DFT results

Crystal, Space group, Method, Remark, Calculated electronic band gap Eg with SOC included [eV]
Y3Cu2Sn4, C2/m, DFT (r2SCAN), -, 0.00
Ba3CmSe7, No. 44, r2SCAN+rVV10, -, 0.00
HfRh2Sc3, No. 26, DFT (r2SCAN), -, 0.00
La2Ni3P4Pt, No. 115, hybrid DFT (HSE06), -, 0.00
IrNi5Sc6, No. 65, DFT (r2SCAN), -, 0.00
Hf5In5Ti2, No. 12, DFT (r2SCAN), -, 0.00
Pd12AlSn3, P4/mmm, DFT (r2SCAN), -, 0.00
Au5Mg, No. 12, DFT (r2SCAN), -, 0.00
Al3C3U, No. 194, DFT (r2SCAN), -, 0.00
PdPt3Al4, R3, DFT (r2SCAN), -, 0.00
GeTaV, No. 129, DFT (r2SCAN), -, 0.00
CdP14Sn, No. 62, hybrid DFT (HSE06), -, 2.02
La2Sn3, P4/mbm, DFT (r2SCAN), -, 0.00
ordered Sr1.5Ca3.5Au2, No. 12, DFT (r2SCAN), -, 0.00
AuNNb3, No. 63, DFT (r2SCAN), -, 0.00
Sr2IrSnN, P4/mmm, DFT (r2SCAN), -, 0.00
AsPdYb, No. 189, DFT (r2SCAN), -, 0.00
AuHfNbTi, No. 99, DFT (r2SCAN), -, 0.00
AlAu2Ba, No. 62, DFT (r2SCAN), -, 0.00
As4Ca2IrNi3, No. 115, DFT (r2SCAN), -, 0.00
AgSn2SbTe4, P2/m, hybrid DFT (HSE06), -, 0.00
MnPt2Zn8, No. 71, DFT (r2SCAN), -, 0.00
Zr4PtZn3, Pmm2, DFT (r2SCAN), -, 0.00
Ag5BiSe6, No. 12, hybrid DFT (HSE06), -, 0.00
CuNbTe2, P21/m, hybrid DFT (HSE06), -, 0.00
BaSnSr, No. 189, DFT (r2SCAN), -, 0.00
AsBiSn2, No. 166, hybrid DFT (HSE06), -, 0.00
Am2Ba3O7, No. 139, DFT (r2SCAN), -, 0.00
AgFe2Hf3, No. 123, DFT (r2SCAN), -, 0.00
INiTh, No. 12, hybrid DFT (HSE06), -, 0.00
Hg2Li3Tl, No. 123, DFT (r2SCAN), -, 0.00
Os2Pr, No. 227, DFT (r2SCAN), 4f levels left out, 0.00